Calculated properties

## YSc2AlN4 [I-4m2]
DFT-PBEsol results
remark: doubtful: it includes the strain energy of another functional's geometry
formation energy from the elements: -1.7 eV atom⁻¹

## K2AgAlCl6 [Fm-3m]
DFT (LDA) results
formation energy from the elements: -1.7 eV atom⁻¹

## Ca3PbSe4 [Pmmm]
DFT-r2SCAN results
formation energy from the elements: -1.9 eV atom⁻¹

## GaBi5 [P-62m]
DFT-PBEsol results
formation energy from the elements: 0.1 eV atom⁻¹

## lanthanum lutetium oxide [P3m1]
DFT-r2SCAN results
formation energy from the elements: -3.7 eV atom⁻¹

## ZnCdO2 [P4/mmm]
DFT-PBEsol results
formation energy from the elements: -1.1 eV atom⁻¹

## Sc4InAl3N8 [C2/m]
DFT-PBE results
formation energy from the elements: -1.3 eV atom⁻¹

## Ta4WTi2C7 [Cm]
r²SCAN+rVV10 results
remark: doubtful: it includes the strain energy of another functional's geometry
formation energy from the elements: -0.7 eV atom⁻¹